With r2SCAN+rVV10, we obtain for In1 Na2 Pu1 Te4 (P2/m) an In 5s PDOS per atom integrated over occupied states of 1.1, an In 5s-band center vs. E_F (occupied states) of -5.83 eV, an In 5p PDOS per atom integrated over occupied states of 1.7, a Pu 6d PDOS per atom integrated over occupied states of 2.1, a Pu 5f PDOS per atom integrated over occupied states of 5.3 and a Pu 5f-band center vs. E_F (occupied states) of -0.94 eV.